Simulation summary

Within HSE06 hybrid DFT, the (11-20) surface of Rb4SSe [R-3m] (8.3 Å film) is found to have a specific surface energy of 0.24 J/m2.
the Mg-Ti-Pt compound Mg4TiPt5 [P4/mmm, No. 123] was studied in PET-OMAD-S (machine-learned potential), where its atomic volume equals 15.3 Å³ per atom.
Hg2Zn3CdS2Se4 [P1, No. 1] was studied in SG4, where its m_e* equals 0.05 m_e.
The point defect Ga_As^0 (site 4 of 6) in In2Ga5As6Sb [Imm2, No. 44] (28-atom cell, chemical potentials of the pure elements) was studied in SevenNet-l3i5 (machine-learned potential), where its E_form equals 1.34 eV.
Within HSE06 hybrid DFT, the point defect Sn_Bi in LaBi2O4I [P4/mmm, No. 123] (1 out of 8) is found to have a theoretical gap between the highest occupied and lowest unoccupied levels of 0.000 eV.
The point defect Ti_Sc^0 (site 2 of 4) in scandium hafnium titanium oxide Sc4HfTiO10 [Cm, No. 8] (supercell size: 48 atoms) was studied in DFT (PBEsol), where its theoretical largest eigenvalue gap in the neighborhood of the Fermi level equals 3.293 eV and its theoretical gap between the highest occupied and lowest unoccupied levels equals 0.117 eV.
Mg2Cd2SeTe3 [Amm2, No. 38] was studied in r2SCAN meta-GGA, where its m_e* equals 0.16 m_e.
Within optPBE-vdW, the (100) surface of InGaPAs [Pmm2] (10.1 Å film) (remark: doubtful: it includes the strain energy of another functional's geometry) is found to have a specific surface energy of 0.65 J/m2.
Within r2SCAN+D3(BJ)-ATM, the point defect Ge_In (site 1 of 2) in Pd-In-Sn compound Pd12In3Sn [P4/mmm, No. 123] (1 out of 6) is found to have an electronic density of states near the Fermi level (within about 0.4 eV) of 0.632 states/eV per atom.
Within HISS, the point defect Cr_Pt in a sheet of manganese platinum oxide MnPt3O8 (1 out of 9) is found to have a theoretical gap between the highest occupied and lowest unoccupied levels of 2.353 eV, a net spin magnetisation per cell of 11 Bohr magnetons and a largest atomic spin magnetic moment of 2.889 Bohr magnetons.
Within r2SCAN+SOC, the point defect Sn_V in CV2 [P-3m1, No. 164] (1 out of 18) is found to have an electronic density of states near the Fermi level (within about 0.4 eV) of 0.520 states/eV per atom.
Within DFT (PBEsol), the strontium gadolinium oxide Sr2GdO4 [Pbam, No. 55] is found to have an atomic volume of 15.7 Å³ per atom.
D024 TiPd3 [P63/mmc, No. 194] was studied in DFT (PBEsol), where its electronic density of states near the Fermi level (within about 0.4 eV) equals 0.482 states/eV per atom.
A neutral Li-on-Fe antisite in elpasolite-type K2LiFeF6 [Fm-3m] (40-atom cell) was studied in r2SCAN+rVV10, where its net spin magnetisation per cell equals 13 Bohr magnetons and its largest atomic spin magnetic moment equals 3.659 Bohr magnetons.
Within r2SCAN meta-GGA, the francium gold selenide FrAu3Se2 [C2/m, No. 12] is found to have a Voigt–Reuss–Hill shear modulus of 5.19 GPa, a Hill Young's modulus E_H of 13.71 GPa, a Hill-averaged Poisson ratio of 0.321, a longitudinal sound velocity v_l (polycrystalline) of 1.536 km/s, a transverse sound velocity v_t of the polycrystalline aggregate of 0.789 km/s and a θ_D^el of 82.64 K.
A nanosheet of SbSe2 [C2/m, No. 12] (1 ML) was studied in TASK, where its EA equals 3.38 eV.